the gas-phase ion-pair formation e⁻ + Zn(NH2) → Zn⁺ + NH2⁻ + e⁻
functional: CCSD(T)//ωB97X-D3(BJ)
remark: not checked against measurements
thermodynamic threshold energy at 0 K: 9.71 eV

gas-phase ion-pair formation e⁻ + Si(CH2SiMe3)Cl3 → Si(CH2SiMe3)Cl2⁺ + Cl⁻ + e⁻
functional: PBE0-D3(BJ)//ωB97X-D3(BJ)
remark: not checked against measurements
thermodynamic threshold energy at 0 K: 7.87 eV

OH⁻ formation from Nb(OH)₄ by gas-phase DEA with loss of neutral Nb(OH)₃
functional: CCSD(T)//ωB97X-D3(BJ)
remark: not checked against measurements; a ground state's spin is unsure
thermodynamic threshold energy at 0 K: 2.62 eV

gas-phase ion-pair formation e⁻ + SiCl3(acac) → SiCl3⁺ + acac⁻ + e⁻, acac: acetylacetonato
functional: ωB97M-V//ωB97X-D3(BJ)
remark: not checked against measurements
thermodynamic threshold energy at 0 K: 9.26 eV

gas-phase dissociative electron attachment e⁻ + PhCOOH → Ph + HOCO⁻, parent molecule: benzoic acid
functional: r2SCAN-D4//ωB97X-D3(BJ)
remark: not checked against measurements
thermodynamic threshold energy at 0 K: 3.08 eV

Br-loss channel forming TeOBr⁻ in DEA to gaseous TeOBr₂
functional: ωB97M-V//ωB97X-D3(BJ)
remark: not checked against measurements; a ground state's spin is unsure
thermodynamic threshold energy at 0 K: -0.35 eV

gas-phase ion-pair formation e⁻ + GeMeI → GeI⁺ + CH3⁻ + e⁻
functional: ωB97M-V//ωB97X-D3(BJ)
remark: not checked against measurements
thermodynamic threshold energy at 0 K: 9.78 eV

dissociative ionization of gas-phase WF₃Cl by electron impact to give WF₂Cl⁺ + F + 2e⁻
functional: PBE0-D3(BJ)//ωB97X-D3(BJ)
remark: not checked against measurements; a ground state's spin is unsure
thermodynamic threshold energy at 0 K: 13.30 eV

the gas-phase ion-pair formation e⁻ + CH2BrI → CH2I⁺ + Br⁻ + e⁻
functional: ωB97M-V//ωB97X-D3(BJ)
remark: not checked against measurements
thermodynamic threshold energy at 0 K: 7.82 eV

AuCl⁻ formation through loss of neutral PH₃ in DEA to gaseous AuCl(PH₃)
functional: CCSD(T)//ωB97X-D3(BJ)
remark: not checked against measurements
thermodynamic threshold energy at 0 K: 0.25 eV

reaction SO₂F(g) + e⁻ → SOF⁺(g) + O⁻(g) + e⁻
functional: B2GP-PLYP-D3(BJ)//ωB97X-D3(BJ)
remark: not checked against measurements
thermodynamic threshold energy at 0 K: 11.98 eV

gas-phase ion-pair formation e⁻ + TaF5(NMe3) → TaF5⁻ + NMe3⁺ + e⁻
functional: PBE0-D3(BJ)//ωB97X-D3(BJ)
remark: not checked against measurements
thermodynamic threshold energy at 0 K: 7.79 eV

gas-phase ion-pair formation e⁻ + BCl2(OSiMe3) → BCl2⁺ + OSiMe3⁻ + e⁻
functional: r2SCAN-D4//ωB97X-D3(BJ)
remark: not checked against measurements
thermodynamic threshold energy at 0 K: 10.85 eV

the gas-phase dissociative electron attachment e⁻ + InMe(OH) → InMe + OH⁻
functional: r2SCAN-D4//ωB97X-D3(BJ)
remark: not checked against measurements
thermodynamic threshold energy at 0 K: 0.97 eV

dissociative ionization of gas-phase SiFBrI₂ by electron impact to give SiFI₂⁺ + Br + 2e⁻
functional: r2SCAN-D4//ωB97X-D3(BJ)
remark: not checked against measurements
thermodynamic threshold energy at 0 K: 11.37 eV

the gas-phase dissociative ionization e⁻ + BMe(OMe) → BMe + OCH3⁺ (rearranged) + 2 e⁻
functional: CCSD(T)//ωB97X-D3(BJ)
remark: not checked against measurements
thermodynamic threshold energy at 0 K: 11.74 eV

the gas-phase dissociative electron attachment e⁻ + AlPhCl2 → AlCl2⁻ + Ph
functional: PBE0-D3(BJ)//ωB97X-D3(BJ)
remark: not checked against measurements
thermodynamic threshold energy at 0 K: 1.64 eV

electron-induced heterolysis SbH₂(NCO) → SbH₂⁺ + NCO⁻ in the gas phase
functional: PBE0-D3(BJ)//ωB97X-D3(BJ)
remark: not checked against measurements
thermodynamic threshold energy at 0 K: 8.47 eV

gas-phase dissociative electron attachment e⁻ + FeCpCl(CO)2 → FeCp(CO)2⁻ + Cl
functional: r2SCAN-D4//ωB97X-D3(BJ)
remark: not checked against measurements; the double hybrid and the other functionals disagree
thermodynamic threshold energy at 0 K: 1.58 eV

the gas-phase dissociative electron attachment e⁻ + iBu → iPr + CH2⁻, parent molecule: isobutyl radical
functional: B2GP-PLYP-D3(BJ)//ωB97X-D3(BJ)
remark: not checked against measurements
thermodynamic threshold energy at 0 K: 3.46 eV

gas-phase dissociative electron attachment e⁻ + 4-NCC6H4NH2 → C7H4N (SMILES N#Cc1cc[c]cc1) + NH2⁻, parent molecule: 4-aminobenzonitrile
functional: B2GP-PLYP-D3(BJ)//ωB97X-D3(BJ)
remark: not checked against measurements
thermodynamic threshold energy at 0 K: 3.89 eV

H⁺ fragment ion production via e⁻ + SiH(NiPr₂) → Si(NiPr₂) + H⁺ + 2e⁻ in the gas phase
functional: PBE0-D3(BJ)//ωB97X-D3(BJ)
remark: not checked against measurements
thermodynamic threshold energy at 0 K: 16.69 eV

gas-phase dissociative electron attachment e⁻ + EtCOOH → CH3CHC(O)OH + H⁻, parent molecule: propionic acid
functional: B2GP-PLYP-D3(BJ)//ωB97X-D3(BJ)
remark: not checked against measurements
thermodynamic threshold energy at 0 K: 3.36 eV

H-loss channel forming SiClBr⁻ in DEA to gaseous SiHClBr
functional: PBE0-D3(BJ)//ωB97X-D3(BJ)
remark: not checked against measurements
thermodynamic threshold energy at 0 K: 0.64 eV